Calculated properties

Calculations on InGaO3 in Cm with DFT (PBEsol) yield an average distance from Ga to its 4 nearest neighbors of 1.932 angstrom.
With DFT (PBEsol), we obtain for Ga4PAs2Sb in Pm an average distance from Ga to its 4 nearest neighbors of 2.480 angstrom.
Calculations on Al₃GaB₂P₆ in Pm with DFT (PBE) yield an average distance from Ga to its 4 nearest neighbors of 2.341 angstrom and an average distance from Al to its 4 nearest neighbors of 2.346 angstrom.
Calculations on AlGaPAs in Cm with DFT (PBE) yield an average distance from Ga to its 4 nearest neighbors of 2.437 angstrom and an average distance from Al to its 4 nearest neighbors of 2.432 angstrom.
With r2SCAN meta-GGA, we obtain for In₄Ga₂P₃As₃ in Cm an average distance from Ga to its 4 nearest neighbors of 2.432 angstrom.
Calculations on CdInGaSe₄ in P222 with DFT (PBEsol) yield an average distance from Ga to its 4 nearest neighbors of 2.433 angstrom.
Calculations on HgInGaSe₄ in C2 with r2SCAN meta-GGA yield an average distance from Ga to its 4 nearest neighbors of 2.424 angstrom.
With DFT (PBE), we obtain for InGaAl₂O₆ in Cm an average distance from Ga to its 4 nearest neighbors of 1.861 angstrom and an average distance from In to its 4 nearest neighbors of 2.145 angstrom.
With DFT (PBE), we obtain for InGa₃P₃As in Amm2 an average distance from Ga to its 4 nearest neighbors of 2.434 angstrom.
With DFT (PBE), we obtain for In₄AlGaN₆ in Cm an average distance from Ga to its 4 nearest neighbors of 1.999 angstrom and an average distance from Al to its 4 nearest neighbors of 1.947 angstrom.
With r2SCAN meta-GGA, we obtain for In₂Ga₂AlPAs₄ in Cm an average distance from Ga to its 4 nearest neighbors of 2.454 angstrom and an average distance from In to its 4 nearest neighbors of 2.611 angstrom.
With DFT (PBEsol), we obtain for InGa3AsPSb2 in Cm an average distance from Ga to its 4 nearest neighbors of 2.554 angstrom.
With DFT (PBEsol), we obtain for In₅GaAl₄P₄As₆ in Pm an average distance from Ga to its 4 nearest neighbors of 2.439 angstrom and an average distance from In to its 4 nearest neighbors of 2.572 angstrom.
With DFT (PBEsol), we obtain for GaAlO₃ in Cm an average distance from Ga to its 4 nearest neighbors of 1.899 angstrom.
With DFT (PBEsol), we obtain for In₂AlGa₃As₆ in C2 an average distance from Ga to its 4 nearest neighbors of 2.469 angstrom and an average distance from Al to its 4 nearest neighbors of 2.469 angstrom.
With DFT (PBEsol), we obtain for Ga₂AlPAs₂ in Pm an average distance from Ga to its 4 nearest neighbors of 2.426 angstrom.
Calculations on InGaAl₂P₃As in Pm with DFT (PBEsol) yield an average distance from Ga to its 4 nearest neighbors of 2.384 angstrom and an average distance from In to its 4 nearest neighbors of 2.530 angstrom.